compound  symmetry  case  method  remark  minimum Ar–Zn interatomic distance in charge state +2 [Å]
ordered Mg₀.₂₅Zn₀.₇₅Se  P-43m, #215  Arᵢ center, an ordered alloy  DD-RSH-CAM  the guest may have taken a host atom's site  2.80